uncovered W(110) vs. NH2/NH-terminated amorphous Si3N4 (4.3 and 4.3 per nm² respectively), initial uptake of tetraisopropoxohafnium after the inhibitor acetylacetone (enol) (100 Pa; a layer with a one-molecule gap in each cell wherever it stays), precursor gas at 10 Pa by transition-state theory on rev-vdW-DF2//r²SCAN+rVV10 (no better than guessing on published processes) (remark: this method missed its lab check on sticking probabilities; first steps on ideal surfaces, not a film's selectivity; one patch of a glass that a learned potential made; the limits are for a further step that takes 1 s or no time; the slab has a lower form; this approach missed its lab check on selectivity; uptake on W(110) is rough) => lower estimate of log10 of the relative uptake rate, W(110) vs. Si3N4, at T = 150 °C -9.9, lower estimate of log10 of the relative uptake rate, W(110) vs. Si3N4, at T = 250 °C -10.9, lower estimate of log10 of the relative uptake rate, W(110) vs. Si3N4, at T = 350 °C -11.2, log10(uptake rate on W(110) / uptake rate on Si3N4) at 150 °C, upper limit -0.3, log10(uptake rate on W(110) / uptake rate on Si3N4) at 250 °C, upper limit -0.5, log10(uptake rate on W(110) / uptake rate on Si3N4) at 350 °C, upper limit -0.3
wurtzite Al0.75Sc0.25N alloyed with Zn and Si at 4.17% and 4.17% of the cation sites, respectively, zero stress, one Al32Sc12Si2Zn2N48 special quasirandom structure (SQS), single-domain by r²SCAN+rVV10 => clamped-ion contribution to the piezoelectric constant e33 -0.53 C/m², internal-strain part of the piezoelectric stress constant e33 2.73 C/m², clamped-ion C33 394 GPa